Simulation summary

## Mg2SnGeO6 (C2/m, No. 12)
PBEsol results
remark: doubtful: two programs disagree under PBEsol
calculated band gap: 2.30 eV

## RbMoTeO6 (P312, No. 149)
LDA results
calculated band gap: 0.00 eV

## Cu8P (I4/mmm), neutral P-on-Cu antisite (next to 10 Cu and 2 P), 27-atom cell
vdW-DF results
density of states within about 0.4 eV of the Fermi level: 0.305 states/eV per atom

## Zr2TaS6 (C2/m)
TM results
density of states within about 0.2 eV of the Fermi level: 0.340 states/eV per atom

## YScGa (P4/nmm, No. 129), neutral Ga on the Sc site, periodic cell with 24 atoms
r2SCAN+SOC results
density of states within about 0.4 eV of the Fermi level: 1.038 states/eV per atom

## Mg2Zn3SSe4 (P1, No. 1)
LDA results
volume: 23.0 Å³/atom

## Rh2Pd3, (0001) thin film, t_film ≈ 11 Å, surface ∥ parent {111}_cubic, outermost Rh → Co
PBEsol results
magnetic moment: 0.98 μB/atom

## La4SeS3 (Pm-3m, No. 221)
r2SCAN results
density of states within about 0.4 eV of the Fermi level: 0.513 states/eV per atom
highest zone-centre vibration of the computed cell: 241.6 cm⁻¹
energy of mixing from LaS and LaSe in the Fm-3m structure: 15.21 meV/atom

## Ta2W3Mo2 (C2/m), neutral Mo-on-Ta antisite, 28-atom cell
HSE06 results
density of states within about 0.4 eV of the Fermi level: 0.393 states/eV per atom

## Sr3Zn6Ga3PbGe2 (Fmm2, No. 42)
PET-OMAD-S (machine-learned potential) results
formation energy: -0.37 eV/atom

## GdZnAsO (P4/nmm), neutral As-on-Gd antisite, 32-atom cell
HSE06 results
calculated widest gap near the Fermi level: 1.646 eV
calculated gap between filled and empty levels: 1.646 eV
net spin moment of the cell: 49 μB
largest spin moment on one atom: 6.941 μB

## Zn3SeTe2 (Cc, No. 9)
r2SCAN results
volume: 26.5 Å³/atom